Calculated properties

Within DFT (r2SCAN), the (001) Ta<sub>2</sub>SrO<sub>6</sub> surface (space group Pnma) (remark: perhaps lowered by a distortion) is found to have a surface energy of 0.98 J/m2.
Within r²SCAN+rVV10, the (211) TiAu<sub>3</sub>Te<sub>4</sub> surface (space group P-43m) is found to have a surface energy of 0.53 J/m2.
Within DFT (r2SCAN), the (001) surface of Sr3Hg2 (space group P4/mbm) is found to have a surface energy of 0.51 J/m2.
Within DFT (r2SCAN), the (010) PdY<sub>3</sub>O surface (space group Cmcm) is found to have a surface energy of 1.04 J/m2.
The (110) surface of Mg4CdSe5 (space group Cmc21) was studied in DFT (r2SCAN), where its surface energy equals 0.47 J/m2.
the (001) KScS<sub>2</sub>O<sub>8</sub> surface (space group C2/m) was studied in r²SCAN+rVV10 (remark: may be polar), where its surface energy equals 1.21 J/m2.
the (1-12) SnHf<sub>3</sub>O<sub>8</sub> surface (space group P-1) was studied in DFT (r2SCAN), where its surface energy equals 1.36 J/m2.
the (40-1) ZrCu<sub>2</sub>Te<sub>3</sub> surface (space group C2/m) was studied in DFT (PBEsol), where its surface energy equals 0.29 J/m2.